Simulation summary

According to r2SCAN meta-GGA, ordered Mg0.375Cd0.625 (I4/mmm) has a calculated VBM–CBM gap of 0.00 eV.